Calculated properties

| crystal | case | functional | remark | result |
|---|---|---|---|---|
| non-crystalline In-Zn oxide of metal composition In:Zn = 5:1 | O atom (of a hydroxyl; neighbours Zn at 2.09 Å (which has 4 O), In at 2.19 Å (5 O), In at 2.28 Å (5 O); H at 1.016 Å; 1.02 Å from the defect) at interstitial H (charge -1; as a hydroxyl; nearest metals Zn at 2.5 Å, In at 2.7 Å, In at 2.9 Å, In at 2.9 Å and In at 3.1 Å) | r2SCAN | such values missed their lab check; a learned potential made the glass; it may ionize in a larger cell; metals trap two of the electrons, and in HSE06 such forms are almost never as stable as charge +1; includes a lasting rearrangement of the glass | electric quadrupole coupling constant C_Q of the O-17 nucleus -4.10 MHz; electric field gradient asymmetry parameter 0.34 |
| non-crystalline In-Ga oxide of metal composition In:Ga = 2:1 | O atom (bonded to 1 In and 2 Ga; 2.67 Å from the defect) at interstitial H (charge -1; as H on metal; nearest metals Ga at 1.7 Å, In at 2.2 Å, In at 2.8 Å, Ga at 2.9 Å and Ga at 3.1 Å) | r2SCAN | such values missed their lab check; a learned potential made the glass; the structure isn't a minimum in HSE06; usually not the lowest form at this charge | electric quadrupole coupling constant C_Q of the O-17 nucleus 4.26 MHz; electric field gradient asymmetry parameter 0.69 |
| amorphous In-Ga oxide (In:Ga = 1:5) | O atom (bonded to 2 Ga at 1.80 Å), defect-free, quenched sample 8 | HSE06 on r²SCAN geometries | such values missed their lab check; a learned potential made the glass | electric quadrupole coupling constant C_Q of the O-17 nucleus -6.46 MHz |
| amorphous In-Ga-Zn oxide (In:Ga:Zn = 2:1:3) | O atom (bonded to 2 In and 1 Zn at 1.97 to 2.10 Å), defect-free, quenched sample 3 | r2SCAN | such values missed their lab check; a learned potential made the glass | electric quadrupole coupling constant C_Q of the O-17 nucleus 4.32 MHz; electric field gradient asymmetry parameter 0.57 |
| amorphous In-Ga oxide (In:Ga = 1:1) | O atom (bonded to 2 In and 2 Ga; to 2 In and 1 Ga without the defect; 3.42 Å from the defect) at an O vacancy holding two H (charge 0; as two H on metals; the missing O was bonded to 3 Ga; nearest metals Ga at 1.6 Å, Ga at 2.1 Å, Ga at 2.4 Å, In at 3.3 Å and Ga at 3.4 Å) | HSE06 on r²SCAN geometries | such values missed their lab check; a learned potential made the glass; includes a lasting rearrangement of the glass | electric quadrupole coupling constant C_Q of the O-17 nucleus 3.42 MHz |
| non-crystalline In–Ga–Zn oxide with [In]:[Ga]:[Zn] = 1:3:2 | O atom (bonded to 1 In and 2 Ga; 3.19 Å from the defect) at an O vacancy (charge +2; the missing O was bonded to 1 In and 2 Ga; nearest metals In at 2.2 Å, Ga at 2.4 Å, Ga at 2.8 Å, Ga at 2.9 Å and Zn at 3.0 Å) | HSE06 on r²SCAN geometries | such values missed their lab check; a learned potential made the glass | electric quadrupole coupling constant C_Q of the O-17 nucleus 4.18 MHz |
| amorphous Ga2O3 | O atom (bonded to 3 Ga; 2.63 Å from the defect) at an O vacancy (charge +2; the missing O was bonded to 3 Ga; nearest metals Ga at 2.0 Å, Ga at 2.2 Å, Ga at 2.6 Å, Ga at 3.1 Å and Ga at 3.4 Å) | r2SCAN | such values missed their lab check; a learned potential made the glass | electric quadrupole coupling constant C_Q of the O-17 nucleus 6.32 MHz; electric field gradient asymmetry parameter 0.63 |
| amorphous In-Ga-Zn oxide (In:Ga:Zn = 3:1:1) | O atom (neighbours In at 2.12 Å (which has 4 O), In at 2.13 Å (4 O), In at 2.28 Å (6 O), In at 2.40 Å (6 O); 2.31 Å from the defect) at an O vacancy (charge +2; the missing O was bonded to 2 In and 2 Zn; nearest metals Zn at 2.1 Å, In at 2.2 Å, In at 2.4 Å, Zn at 3.1 Å and In at 3.8 Å) | r2SCAN | such values missed their lab check; a learned potential made the glass | electric quadrupole coupling constant C_Q of the O-17 nucleus 2.69 MHz; electric field gradient asymmetry parameter 0.28 |
| non-crystalline Ga-Zn oxide of metal composition Ga:Zn = 1:1 | O atom (bonded to 1 Ga and 2 Zn at 1.82 to 1.96 Å), defect-free, quenched sample 3 | r2SCAN | such values missed their lab check; a learned potential made the glass | electric quadrupole coupling constant C_Q of the O-17 nucleus 4.88 MHz; electric field gradient asymmetry parameter 0.31 |
| non-crystalline In-Zn oxide of metal composition In:Zn = 2:1 | O atom (bonded to 4 In; 3.16 Å from the defect) at interstitial H (charge -1; as H on metal; nearest metals In at 1.9 Å, In at 2.0 Å, In at 2.2 Å, In at 3.0 Å and Zn at 3.3 Å) | r2SCAN | such values missed their lab check; a learned potential made the glass; usually not the lowest form at this charge; includes a lasting rearrangement of the glass | electric quadrupole coupling constant C_Q of the O-17 nucleus 3.32 MHz; electric field gradient asymmetry parameter 0.54 |
| non-crystalline In-Ga oxide of metal composition In:Ga = 1:2 | O atom (neighbours Ga at 1.81 Å (which has 4 O), In at 2.08 Å (5 O), In at 2.26 Å (5 O); 2.54 Å from the defect) at an O vacancy (charge 0; the missing O was bonded to 2 In and 1 Ga; nearest metals Ga at 1.5 Å, In at 1.8 Å, In at 2.3 Å, Ga at 3.4 Å and Ga at 3.4 Å) | r2SCAN | such values missed their lab check; a learned potential made the glass | electric quadrupole coupling constant C_Q of the O-17 nucleus 6.23 MHz; electric field gradient asymmetry parameter 0.37 |
| amorphous In-Ga-Zn oxide (In:Ga:Zn = 1:4:1) | O atom (bonded to 3 Ga; 2.89 Å from the defect) at an O vacancy (charge +2; the missing O was bonded to 2 Ga and 1 Zn; nearest metals Ga at 2.2 Å, Zn at 2.5 Å, Ga at 2.9 Å, Ga at 3.0 Å and Ga at 3.2 Å) | HSE06 on r²SCAN geometries | such values missed their lab check; a learned potential made the glass; includes a lasting rearrangement of the glass | electric quadrupole coupling constant C_Q of the O-17 nucleus 6.04 MHz |
| non-crystalline Ga-Zn oxide of metal composition Ga:Zn = 2:1 | O atom (bonded to 3 Ga; 3.22 Å from the defect) at an O vacancy (charge 0; the missing O was bonded to 3 Ga; nearest metals Ga at 1.6 Å, Ga at 1.7 Å, Zn at 3.4 Å, Zn at 3.4 Å and Ga at 3.5 Å) | r2SCAN | such values missed their lab check; a learned potential made the glass; includes a lasting rearrangement of the glass | electric quadrupole coupling constant C_Q of the O-17 nucleus 5.98 MHz; electric field gradient asymmetry parameter 0.12 |
| non-crystalline In-Zn oxide of metal composition In:Zn = 1:2 | O atom (bonded to 2 In and 2 Zn; 3.61 Å from the defect) at an O vacancy (charge 0; the missing O was bonded to 2 In and 2 Zn; nearest metals Zn at 1.7 Å, In at 2.1 Å, In at 2.1 Å, Zn at 2.7 Å and Zn at 3.3 Å) | r2SCAN | such values missed their lab check; a learned potential made the glass; it may ionize in a larger cell | electric quadrupole coupling constant C_Q of the O-17 nucleus 2.35 MHz; electric field gradient asymmetry parameter 0.83 |
| non-crystalline Ga-Zn oxide of metal composition Ga:Zn = 1:2 | O atom (bonded to 1 Ga and 3 Zn at 1.89 to 2.04 Å), defect-free, quenched sample 6 | r2SCAN | such values missed their lab check; a learned potential made the glass | electric quadrupole coupling constant C_Q of the O-17 nucleus -2.84 MHz; electric field gradient asymmetry parameter 0.73 |
| non-crystalline In–Ga–Zn oxide with [In]:[Ga]:[Zn] = 2:3:1 | O atom (bonded to 4 In at 2.07 to 2.30 Å), defect-free, quenched sample 4 | r2SCAN | such values missed their lab check; a learned potential made the glass | electric quadrupole coupling constant C_Q of the O-17 nucleus -3.40 MHz; electric field gradient asymmetry parameter 0.76 |
| non-crystalline Ga-Zn oxide of metal composition Ga:Zn = 5:1 | O atom (bonded to 3 Ga at 1.82 to 1.95 Å), defect-free, quenched sample 5 | r2SCAN | such values missed their lab check; a learned potential made the glass | electric quadrupole coupling constant C_Q of the O-17 nucleus 6.28 MHz; electric field gradient asymmetry parameter 0.35 |
| amorphous In-Ga-Zn oxide (In:Ga:Zn = 1:2:1) | O atom (bonded to 3 In and 1 Zn; 3.30 Å from the defect) at an O vacancy with one H 2.3 Å away (charge -1; as H on metal; the missing O was bonded to 1 In, 2 Ga and 1 Zn; the metals nearest to the vacant site are Ga at 1.6 Å, In at 1.7 Å, Ga at 2.5 Å, Zn at 2.6 Å and In at 3.7 Å) | LAK on r²SCAN geometries | such values missed their lab check; a learned potential made the glass; metals trap two of the electrons, and in HSE06 such forms are almost never as stable as charge +1 | electric quadrupole coupling constant C_Q of the O-17 nucleus -3.10 MHz |
| non-crystalline In–Ga–Zn oxide with [In]:[Ga]:[Zn] = 3:2:1 | O atom (bonded to 2 In and 2 Zn; 3.62 Å from the defect) at interstitial H (charge +1; as a hydroxyl; nearest metals In at 2.4 Å, In at 2.6 Å, Ga at 3.0 Å, In at 3.1 Å and In at 3.3 Å) | r2SCAN | such values missed their lab check; a learned potential made the glass; the sign means little, as η is near 1 | electric quadrupole coupling constant C_Q of the O-17 nucleus 1.49 MHz; electric field gradient asymmetry parameter 1 |
| amorphous In-Ga oxide (In:Ga = 3:1) | O atom (bonded to 3 In and 1 Ga; to 2 In and 2 Ga without the defect; 3.52 Å from the defect) at an O vacancy holding one H (charge -1; as H on metal; the missing O was bonded to 2 In and 2 Ga; nearest metals Ga at 1.8 Å, In at 2.3 Å, In at 2.6 Å, Ga at 3.4 Å and Ga at 3.5 Å) | HSE06 on r²SCAN geometries | such values missed their lab check; a learned potential made the glass; the structure isn't a minimum in HSE06; it may ionize in a larger cell; metals trap two of the electrons, and in HSE06 such forms are almost never as stable as charge +1; includes a lasting rearrangement of the glass | electric quadrupole coupling constant C_Q of the O-17 nucleus -3.62 MHz |
| non-crystalline In–Ga–Zn oxide with [In]:[Ga]:[Zn] = 1:3:6 | O atom (bonded to 1 Ga and 3 Zn at 1.87 to 2.04 Å), defect-free, quenched sample 7 | r2SCAN | such values missed their lab check; a learned potential made the glass | electric quadrupole coupling constant C_Q of the O-17 nucleus -3.21 MHz; electric field gradient asymmetry parameter 0.36 |
| non-crystalline InGaZnO<sub>4</sub> formed by cooling at 3 kelvin per picosecond | O atom (bonded to 1 In, 1 Ga and 2 Zn; 3.80 Å from the defect) at an O vacancy (charge 0; the missing O was bonded to 2 In and 1 Ga; nearest metals In at 1.4 Å, In at 2.3 Å, Ga at 2.4 Å, In at 3.1 Å and Zn at 3.2 Å) | LAK on r²SCAN geometries | such values missed their lab check; a learned potential made the glass; the sign means little, as η is near 1 | electric quadrupole coupling constant C_Q of the O-17 nucleus 3.43 MHz |
| non-crystalline In–Ga–Zn oxide with [In]:[Ga]:[Zn] = 2:1:2 | O atom (bonded to 2 In and 2 Zn; to 2 In and 1 Zn without the defect; 3.36 Å from the defect) at interstitial H (charge -1; as a hydroxyl; nearest metals In at 2.7 Å, Zn at 2.7 Å, Zn at 2.7 Å, Ga at 2.9 Å and Zn at 3.0 Å) | HSE06 on r²SCAN geometries | such values missed their lab check; a learned potential made the glass; metals trap two of the electrons, and in HSE06 such forms are almost never as stable as charge +1; includes a lasting rearrangement of the glass | electric quadrupole coupling constant C_Q of the O-17 nucleus 3.10 MHz |
| amorphous In-Ga-Zn oxide (In:Ga:Zn = 10:1:1) | O atom (bonded to 3 In and 1 Zn; 3.94 Å from the defect) at interstitial H (charge -1; as H on metal; nearest metals In at 1.8 Å, In at 2.6 Å, In at 2.9 Å, In at 3.0 Å and In at 3.1 Å) | LAK on r²SCAN geometries | such values missed their lab check; a learned potential made the glass; the structure isn't a minimum in HSE06; usually not the lowest form at this charge | electric quadrupole coupling constant C_Q of the O-17 nucleus -0.97 MHz |
| non-crystalline In–Ga–Zn oxide with [In]:[Ga]:[Zn] = 3:1:2 | O atom (bonded to 4 In; 2.32 Å from the defect) at an O vacancy with one H 3.6 Å away (charge -1; as H on metal; the missing O was bonded to 3 In and 1 Ga; the metals nearest to the vacant site are Zn at 1.5 Å, Ga at 1.6 Å, In at 2.5 Å, Zn at 2.8 Å and Zn at 3.5 Å) | HSE06 on r²SCAN geometries | such values missed their lab check; a learned potential made the glass; it may ionize in a larger cell; metals trap two of the electrons, and in HSE06 such forms are almost never as stable as charge +1 | electric quadrupole coupling constant C_Q of the O-17 nucleus 1.74 MHz |
| non-crystalline In-Zn oxide of metal composition In:Zn = 1:1 | O atom (bonded to 2 In and 1 Zn; 3.14 Å from the defect) at interstitial H (charge -1; as a hydroxyl; nearest metals Zn at 2.6 Å, Zn at 2.6 Å, In at 2.7 Å, In at 2.7 Å and Zn at 3.0 Å) | LAK on r²SCAN geometries | such values missed their lab check; a learned potential made the glass; it may ionize in a larger cell; metals trap two of the electrons, and in HSE06 such forms are almost never as stable as charge +1; includes a lasting rearrangement of the glass | electric quadrupole coupling constant C_Q of the O-17 nucleus 4.86 MHz |